According to hybrid DFT (HSE06), the Rh-Sn-Pb compound Rh$_{2}$Sn$_{3}$Pb (Fmm2, no. 42) has a calculated bandgap of 0.00 eV. At the hybrid DFT (HSE06) level, In$_{4}$AlGaP$_{4}$Sb$_{2}$ (P1, no. 1) shows an average volume per atom of 26.5 A^3/atom.